Computed values

InBO2 (R-3c) by r2SCAN -> density 4.04 g/cm³, energy above competing phases 187 meV/atom, cohesive energy 5.39 eV/atom